First-principles data

- monoclinic HfO2 in P21/c, N on O's site next to Ti on Hf's site, charge +2, at a 3-fold site of O, C1 symmetry, local vibrational mode: the only one, mainly a stretch of O-N: DFT-r2SCAN share of the mode's kinetic energy (on the defect's N) 0.54, share of the mode's kinetic energy (on an O 1.38 Å from the defect's N) 0.45
- diamond cubic Si in Fd-3m, N-O pair (N_Si–Oᵢ), charge 0, C1 symmetry, local vibrational mode: the 3rd highest of 4: DFT-r2SCAN share of the mode's kinetic energy (on the defect's N) 0.74, share of the mode's kinetic energy (on a Si 1.62 Å from the defect's O) 0.12, share of the mode's kinetic energy (on a Si 1.81 Å from the defect's N) 0.06, share of the mode's kinetic energy (on a Si 1.85 Å from the defect's N) 0.05, angle of the motion from a ⟨111⟩ direction (for the defect's N) 25 degrees
- α-quartz SiO2 in P3221, interstitial H next to interstitial O, charge -1, C1 symmetry, local vibrational mode: the only one, mainly a stretch of O-H: DFT-r2SCAN share of the mode's kinetic energy (on the defect's H) 0.94, share of the mode's kinetic energy (on an O 0.96 Å from the defect's H) 0.06, angle of the motion from the c axis (for the defect's H) 63 degrees
- wurtzite GaN, N-on-Ga antisite, charge +2, Cs symmetry, local vibrational mode: the highest of 7, mainly a stretch of N-N: DFT-r2SCAN share of the mode's kinetic energy (on the defect's N) 0.61, share of the mode's kinetic energy (on an N 1.30 Å from the defect's N) 0.35, angle of the motion from the c axis (for the defect's N) 14 degrees